Computed values

Na2MoTe4O12 [C2/c] by HSE06 hybrid DFT → calculated smallest direct band-gap energy E<sub>g</sub>,dir 3.73 eV, bandgap calculated with spin–orbit coupling (SOC) 3.67 eV
BaZnO2 [P3121] by r2SCAN meta-GGA → net spin moment 0.0 μ_B/atom
Hf<sub>2</sub>ZrIn<sub>2</sub>N<sub>2</sub>(0001) surface [R-3m], slab: large by RPBE → adsorption energy of atomic hydrogen at the GGA-RPBE level 0.17 eV
Hf<sub>2</sub>TiO<sub>6</sub>(112) surface [P2<sub>1</sub>2<sub>1</sub>2<sub>1</sub>] by r2SCAN meta-GGA → surface energy γ 1.2 J m⁻²
Ta<sub>24</sub>Os<sub>5</sub>Ir<sub>3</sub>(110) surface [Im-3] by DFT (PBEsol) → surface energy γ 3.4 J m⁻²
Rb<sub>3</sub>Hg<sub>2</sub>F<sub>7</sub> [Cmcm] by r2SCAN+rVV10 → ΔH<sub>f</sub> -2.3 eV per atom
Na<sub>3</sub>TaO<sub>4</sub> [I-43m] by r2SCAN meta-GGA → average volume per atom 12 Å³/atom
Li<sub>2</sub>InGaTe<sub>4</sub> [I-4] by r2SCAN+rVV10 → average volume per atom 31 Å³/atom
AgI [Fm-3m] by HSE06+D3 → calculated smallest direct band-gap energy E<sub>g</sub>,dir 3.70 eV, D<sub>calc</sub> 7.22 g cm⁻³; vs measured: AgI (iodargyrite, P63mc): density 5.683 g/cm³ (X-ray); AgI (wurtzite, P63mc): band gap 2.8 eV (300 K)
Hf<sub>6</sub>Ta<sub>3</sub>Sn<sub>4</sub>C<sub>6</sub> [P-3m1] by r2SCAN meta-GGA → D<sub>calc</sub> 12.03 g cm⁻³, cohesive energy 7.10 eV per atom, DOS at the Fermi level 0.313 per eV per atom
Y7AlSi8O28 [C2] by PBE0 → ΔH<sub>f</sub> -3.3 eV per atom
CoTi<sub>2</sub>Ta<sub>3</sub>O<sub>12</sub> [Cmm2] by r2SCAN meta-GGA → largest atom-resolved magnetic moment 2.50 μ_B, magnetic energy difference ΔE = E<sub>other</sub> − E<sub>FM</sub> (lowest-energy other order) -2.5 meV per magnetic atom
Ba7V4O17 [R-3m], (01-12) surface by r2SCAN meta-GGA → surface energy γ 0.5 J m⁻²
LiCuSiS3 [P21] by r2SCAN+rVV10 → average volume per atom 18 Å³/atom
V<sub>6</sub>O<sub>13</sub>(001) surface [C2/m] by r2SCAN meta-GGA → work function 5.2 eV
LiMnP3O9 [P-6c2] by r2SCAN+U → D<sub>calc</sub> 2.89 g cm⁻³, formation energy with respect to competing phases 55 meV/atom
Zn2Al [P-3m1] by r2SCAN meta-GGA → net spin moment 0.0 μ_B/atom
BaZrN<sub>2</sub> [P4/nmm] by the study of doping limits (r2SCAN, against HSE06's band edges) → VBM-referenced Fermi energy at the hole-doping limit 0.44 eV, n-type Fermi-level pinning position below the conduction band edge -0.97 eV
HgIn2SiSe4S2 [P-4] by r2SCAN+rVV10 → modulus of elasticity in shear 13 GPa, elastic modulus (E) 34 GPa
Na2PbS2 [P-3m1], Cl on S's site by the study of a defect (r2SCAN, against HSE06's band edges) → ΔH<sub>f</sub> of the defect at E<sub>F</sub> = E<sub>VBM</sub> + E<sub>g</sub>/2 in its most favorable growth limit -0.03 eV
SrNiCu [P-3m1] by r2SCAN+rVV10 → bulk elastic modulus 39 GPa
BiAlF<sub>6</sub> [R-3] by HSE06 hybrid DFT → calculated smallest direct band-gap energy E<sub>g</sub>,dir 7.20 eV
WHg<sub>7</sub>As<sub>7</sub>P<sub>6</sub>(01-12) surface [R3] by r2SCAN+rVV10 (remark: may be polar) → surface energy γ 0.4 J m⁻²
ZnTiO3 [C2/m], (010) surface by r2SCAN meta-GGA → surface energy γ 0.9 J m⁻²
PrTh<sub>5</sub>H<sub>3</sub>Se<sub>10</sub> [P2<sub>1</sub>/m] by r2SCAN meta-GGA → D<sub>calc</sub> 7.87 g cm⁻³, formation energy with respect to competing phases -17 meV/atom
RhF3 [R-3c] by r2SCAN meta-GGA → net spin moment 0.0 μ_B/atom
V<sub>15</sub>TlS<sub>2</sub> [I4/mmm] by r2SCAN meta-GGA → ΔH<sub>f</sub> -0.2 eV per atom
rock-salt MgTe(100) surface by r2SCAN+rVV10 → ionization energy 5.2 eV
Sn3GeW4O16 [R3] by HSE06 hybrid DFT → average volume per atom 18 Å³/atom
GaVO<sub>4</sub> [I-4] by r2SCAN+U → average volume per atom 19 Å³/atom
Ni<sub>12</sub>ZnSb<sub>3</sub> [P4/mmm] by r2SCAN meta-GGA → modulus of elasticity in shear 79 GPa, elastic modulus (E) 208 GPa
Ba<sub>4</sub>ZrS<sub>6</sub> [R-3c] by r2SCAN meta-GGA → modulus of elasticity in shear 28 GPa, elastic modulus (E) 70 GPa